{"compound": "A15 Cr3Ge", "system": "Pb_Ge center, sublattice concentration 1/8", "method": "DFT (PBEsol)", "density of states within about 0.4 eV of the Fermi energy [states/eV per atom]": 0.785}
{"compound": "Au3Cu", "space_group": "Pm-3m", "system": "W_Au center, sublattice concentration 1/24", "method": "r2SCAN meta-GGA", "density of states within about 0.4 eV of the Fermi energy [states/eV per atom]": 0.397}
{"compound": "CHf3N3V", "space_group": "Amm2", "system": "v_N⁰ center (next to 4 Hf and 2 V), supercell of 32 atoms", "method": "HSE06 hybrid DFT", "total spin magnetic moment of the cell [μ_B]": 5.484, "maximum spin magnetic moment on a single atom [μ_B]": 1.588}
{"compound": "Mo3ReS4Se4", "space_group": "Pmm2", "system": "neutral Se vacancy (next to 3 Mo), 24-atom cell, from the pure elements", "method": "vdW-DF-cx", "remark": "doubtful: it includes the strain energy of another functional's geometry", "formation energy E_f [eV]": 3.05}
{"compound": "Al8CuTi2W", "space_group": "Amm2", "system": "Ga_Al center (next to 8 Al, 1 Cu, 2 Ti and 1 W), sublattice concentration 1/24", "method": "r2SCAN meta-GGA", "density of states within about 0.4 eV of the Fermi energy [states/eV per atom]": 0.401}
{"compound": "Cd2HgTe4Zn", "space_group": "Pm", "system": "V_Hg⁰ center, 32-atom host supercell, chemical potentials taken from the elemental phases", "method": "r2SCAN meta-GGA", "formation energy E_f [eV]": 1.90}
{"compound": "CaPdSeO6", "space_group": "P312", "method": "HISS", "calculated bandgap [eV]": 4.53}
{"compound": "Ga2SrZn", "space_group": "Cmcm", "system": "(001) face, film thickness 10.1 Å", "method": "r²SCAN+D3(BJ)", "surface energy per unit area [J/m^2]": 1.14}
{"compound": "chalcopyrite AgInSe2", "space_group": "I-42d", "system": "Ti substituting for In, 1 in 8", "method": "TM", "remark": "doubtful: it includes the strain energy of another functional's geometry", "substitution energy E_sub [eV]": -0.64}
{"compound": "CmCdO2", "space_group": "P4/mmm", "method": "HSEsol", "magnetic moment per atom [μB/atom]": 1.77}
{"compound": "As2SiSr", "space_group": "I-42d", "method": "GW (G0W0 from r²SCAN)", "calculated bandgap [eV]": 1.44}
{"compound": "TaFeCo4", "space_group": "F-43m", "method": "EV93", "density of states within about 0.4 eV of the Fermi energy [states/eV per atom]": 1.191, "DOS spin polarization near EF [%]": -59.32, "maximum spin magnetic moment on a single atom [μ_B]": 2.655}
{"compound": "As2Ga5N2P", "space_group": "R3m", "system": "(11-20) face, film thickness 7.3 Å", "method": "HSEsol", "calculated bandgap [eV]": 1.63}
{"compound": "BiInSb2Te6", "space_group": "P1", "system": "V_Te⁰ center (site 6 of 6), 30-atom host supercell, chemical potentials taken from the elemental phases", "method": "rVV10", "formation energy E_f [eV]": 1.69}
{"compound": "CrGeO4", "space_group": "I41md", "system": "(100) face, film thickness 9.3 Å", "method": "r²SCAN+rVV10", "remark": "doubtful: it includes the strain energy of another functional's geometry", "surface energy per unit area [J/m^2]": 1.28}
{"compound": "AuC2Hf4Zn", "space_group": "P-6m2", "system": "V_Zn⁰ center, 32-atom host supercell, chemical potentials taken from the elemental phases", "method": "r²SCAN+SOC", "remark": "doubtful: it includes the strain energy of another functional's geometry", "formation energy E_f [eV]": 1.91}
{"compound": "NpPd3", "space_group": "P63/mmc", "system": "(0001) surface, 7.1 Å film", "method": "DFT (PBEsol)", "surface energy per unit area [J/m^2]": 1.52}
{"compound": "SiTaZr", "system": "(001)-oriented slab, thickness t ≈ 7 Å (ordered-cell indices), Ti substitution at the outermost Zr sites", "method": "HSE03+SOC", "electron work function [eV]": 3.83}
{"compound": "NbPd12Sn3", "space_group": "P4/mmm", "system": "Sb_Sn center (site 2 of 2), sublattice concentration 1/6", "method": "DFT (PBEsol)", "density of states within about 0.4 eV of the Fermi energy [states/eV per atom]": 0.423}
{"compound": "MgPb2S3", "space_group": "Immm", "system": "(100) face, film thickness 7.9 Å", "method": "r2SCAN meta-GGA", "surface energy per unit area [J/m^2]": 0.49}
{"compound": "Sb2SeTe2", "space_group": "P-1", "system": "Se_Te⁰ center (site 3 of 3), 30-atom host supercell, chemical potentials taken from the elemental phases", "method": "DFT (PBEsol)", "remark": "doubtful: it includes the strain energy of another functional's geometry", "formation energy E_f [eV]": -0.24}
{"compound": "CaO8Ti2W", "space_group": "C2/m", "method": "MGGAC", "remark": "doubtful", "average electron effective mass [mₑ]": 1.30}
{"compound": "Co4Ge4Zr3", "space_group": "C2/m", "system": "Zn_Co center, sublattice concentration 1/12", "method": "MS0", "density of states within about 0.4 eV of the Fermi energy [states/eV per atom]": 0.527}
{"compound": "CaMg2S3", "space_group": "Immm", "system": "(010) face, film thickness 10.8 Å", "method": "DFT (PBEsol)", "electron affinity (EA) [eV]": 2.11}
{"compound": "AuGaZr", "space_group": "F-43m", "method": "r2SCAN meta-GGA", "B0 [GPa]": 129}
{"compound": "CaO5Sr4", "space_group": "I4/m", "system": "(001) face, film thickness 7.6 Å", "method": "DFT-LDA", "ionisation energy [eV]": 4.04}
{"compound": "Sb2O3", "space_group": "P21/c", "method": "r2SCAN meta-GGA", "remark": "doubtful: it includes the strain energy of another functional's geometry", "formation energy from the elements [eV per atom]": -1.40, "expt.": "Sb4O6 (solid I): formation enthalpy -1417.1 kJ/mol (298 K)"}
{"compound": "Al3Ta2", "space_group": "Fdd2", "system": "(100) face, film thickness 9.1 Å", "method": "r²SCAN+SOC", "remark": "doubtful: it includes the strain energy of another functional's geometry", "surface energy per unit area [J/m^2]": 1.76}
{"compound": "PtTi", "space_group": "Pnma", "system": "(001) face, film thickness 10.9 Å", "method": "DFT (PBEsol)", "electron work function [eV]": 4.08}
{"compound": "Ge8SSe3Te4", "space_group": "Pm", "system": "Te_Se⁰ center (site 2 of 3), supercell of 32 atoms", "method": "r²SCAN0", "calculated largest Eg near the Fermi energy [eV]": 1.278, "calculated E_LUMO − E_HOMO [eV]": 1.278}
{"compound": "Cu4GaP10", "space_group": "R3m", "system": "neutral Cu interstitial, 30-atom cell", "method": "v2-sregTM", "density of states within about 0.4 eV of the Fermi energy [states/eV per atom]": 0.241}
{"compound": "InN2Ti3", "space_group": "P63/mmc", "system": "V_Ti⁰ center (3-fold site), 48-atom host supercell, chemical potentials taken from the elemental phases", "method": "DFT (PBEsol)", "formation energy E_f [eV]": 2.77}